Computed values

formula  space group  theory  result
LaMnFeO5  Pbam  r²SCAN+U  formation enthalpy -2.5 eV/atom
Rb2Fe4O7  P-31m, trigonal  r²SCAN+U  electron effective mass mn* (density of states) 10 mₑ; effective density of states in the conduction band at 300 K 8.2e+20 cm⁻³; energy of the next same-spin conduction band above the lowest conduction band 0.02 eV; mh 2.0 mₑ; effective hole mass for density of states calculations 4.0 mₑ; effective density of states in the valence band at 300 K 2e+20 cm⁻³